Simulation summary

* Ba2SiSe4 (space group P21/m), point defect P(Si), in the growth that favours it most: r2SCAN+rVV10 with HSE06 band edges (remark: further charges may be stable) defect formation energy of the +1 charge state for EF at the valence band edge -0.74 eV, defect formation energy of the 0 charge state for EF at the valence band edge 1.04 eV, defect formation energy of the -1 charge state for EF at the valence band edge 2.79 eV
* InAsSe3 (space group Cmc21), interstitial As, in the growth that favours it most: r2SCAN+rVV10 with HSE06 band edges (remark: further charges may be stable) midgap formation energy 1.29 eV
* Co2MnGe0.5Sn0.5 (space group Fm-3m), random-alloy phase: r2SCAN cell volume per atom 12.3 A^3/atom
* Gd3CuO6 (space group P-1), neutral point defect V(Gd), site 2i at 0.39 0.47 0.73, Gd-rich: r2SCAN energy of formation 11.97 eV
* GaSiPS (space group P3m1): r2SCAN+rVV10 theoretical band gap energy Eg of the free-standing monolayer 2.21 eV, theoretical Eg,dir (monolayer) 2.79 eV
* KO3 (space group I4/mcm), (101) surface, ending in O over O and K2O2: r2SCAN O surface-atom displacement along the outward normal, referenced to the slab center -0.13 angstrom
* K2LiAlP2 (space group Ibam), point defect V(Al): r2SCAN with HSE06 band edges (remark: further charges may be stable) unpaired-electron count n_unp at a net charge of +2 1, unpaired-electron count n_unp at a net charge of -2 1, unpaired-electron count n_unp at a net charge of -3 0.00
* BiScO3 (space group C2/c), point defect Bi(Sc), site 4c at 0.25 0.25 0: r2SCAN with HSE06 band edges (remark: further charges may be stable) transition level (0/+2) above Ev 1.79 eV, transition level (0/+2) below Ec 2.10 eV
* (110)-oriented InGa2N3 surface (space group Cmc21), InGaN termination above N: r2SCAN specific surface energy 1.76 J m⁻²
* (311)-oriented YNi2 surface (space group Fd-3m), half a layer of Ni termination above Y: r2SCAN Ni surface-atom displacement along the outward normal, referenced to the slab center -0.34 angstrom
* (111)-oriented RbY3F10 surface (space group Fm-3m), 3 F termination above 3 F and RbY3: r2SCAN F surface-atom displacement along the outward normal, referenced to the slab center 0.04 angstrom
* tetradymite-type Sb2Te2Se (space group R-3m), point defect Sn(Sb): HSE06 acceptor level (-1/0) above Ev 0.00 eV, acceptor level (-1/0) below Ec 0.35 eV
* (Gd0.625Y0.375)2Ti2O7 (space group Fd-3m), random-alloy phase: HSE06 theoretical band gap 4.45 eV
* (100)-oriented YAg3P2S8 surface (space group C2/c), S termination above Ag, S and S: r2SCAN half the trace of the surface stress tensor (tensile positive) 0.2 N/m
* Y2SiAt2 (space group R-3m): r2SCAN+rVV10 theoretical smallest direct band-gap energy Eg,dir 0.68 eV, theoretical band-gap energy (incl. SOC) 0.00 eV
* HfZrO4 (space group Pc), La on Hf's site next to La on Zr's site, an ordered alloy: HSE06 transition level (-2/0) above Ev 1.16 eV, transition level (-2/0) below Ec 4.42 eV
* YB3O6 (space group Ibam), point defect Zr(Y): r2SCAN with HSE06 band edges unpaired-electron count n_unp at a net charge of +1 0.00, unpaired-electron count n_unp at a net charge of 0 1
* TiVO3 (space group R-3), (0001) surface, ending in V over 3 O, from the bulk band edges: HSE06 IP 3.61 eV
* Na2BeSiO4 (space group P21/c), Be vacancy: r2SCAN with HSE06 band edges photoluminescence linewidth at room temperature for recombination of a conduction-band electron with the defect in charge state -1 0.82 eV
* (100)-oriented BaTi2O5 surface (space group C2/m), O termination above TiO, from the bulk band edges: r2SCAN electron affinity χ 3.81 eV
* HfTiO4 (space group I41/a), Ti on Hf's site: r2SCAN with HSE06 band edges unpaired-electron count n_unp at a net charge of +2 0.00, unpaired-electron count n_unp at a net charge of 0 0.00, unpaired-electron count n_unp at a net charge of -1 1, unpaired-electron count n_unp at a net charge of -2 2
* BaTe4O9 (space group C2/c), point defect Ba(i), in the growth that favours it most: r2SCAN with HSE06 band edges (remark: further charges may be stable) midgap formation energy 4.34 eV
* Y2Te3 (space group R-3m), point defect Y(i): r2SCAN+rVV10 with HSE06 band edges (remark: further charges may be stable) triple donor level (+2/+3) above Ev 0.61 eV, triple donor level (+2/+3) below Ec 0.90 eV, double donor level (+1/+2) above Ev 0.99 eV, double donor level (+1/+2) below Ec 0.52 eV
* AgPdF5 (space group Immm), (110) surface, ending in F over F and AgPdF2 and, on the other side, ending in F over AgPdF2: r2SCAN mean specific surface energy 0.31 J m⁻², average isotropic surface stress (positive = tensile) 0.9 N/m